DFT results

double perovskite Sr2CoWO6 (I4/m), (100) surface plane, 11.0-Å-thick slab
functional: r2SCAN
remark: not the ground state
largest atomic spin magnetic moment: 2.547 Bohr magnetons

Cu2 Ge1 Te4 Zn1 (I-42m), point defect Pb_Cu, 1 out of 8
functional: r2SCAN
energy of substitution: 1.24 eV

Cs3ClBr2 (P-3m1), (10-10) surface, 13.0 Å film
functional: r2SCAN+SOC
remark: doubtful: it includes the strain energy of another functional's geometry
γ_surf: 0.27 J/m²

P4 Ta1 Ti3 (C2)
functional: RPA@PBEsol
remark: doubtful: it includes the strain energy of another functional's geometry
ΔH_mix relative to TiP (I41md) and TaP (I41md): 13.03 meV/atom

Cu1 Pb1 Y1 (P6_3mc), (10-10) surface plane, 7.9-Å-thick slab
functional: PBEsol
WF: 4.45 eV

As6 Ga1 In6 Sb1 (P1), point defect As_i^{×}, relative to the pure elements, supercell of 28 atoms
functional: LDA
remark: doubtful: it includes the strain energy of another functional's geometry
E_f: 2.13 eV

Ba2 La1 O6 Ru1 (P-1), point defect La_Ba^{×}, 30-site supercell
functional: LDA
remark: not the ground state
total spin moment per cell: 8 Bohr magnetons
largest atomic spin magnetic moment: 1.562 Bohr magnetons

Cu2Ga2SeTe3 (C2), Zn substituting for Ga, 1 in 8
functional: HSE06
energy of substitution: 0.46 eV

Ge1 Ir4 Sb3 Sr2 (P-4m2)
functional: r2SCAN
a-axis length: 4.442 Å
c lattice constant: 10.74 Å

Ga5 Ni1 (I4/mcm), point defect Mn_Ni, 1 out of 4
functional: LDA
remark: doubtful
near-Fermi-level density of states (DOS, window half-width ≈ 0.4 eV): 0.397 states/eV per atom

Bi2 Pd1 Sn3 Sr3 (P-62m)
functional: r2SCAN
near-Fermi-level density of states (DOS, window half-width ≈ 0.2 eV): 0.459 states/eV per atom

Ga2 Mg1 (P6_3/mmc), (0001) surface plane, 6.8-Å-thick slab
functional: HISS
remark: doubtful: it includes the strain energy of another functional's geometry
γ_surf: 1.45 J/m²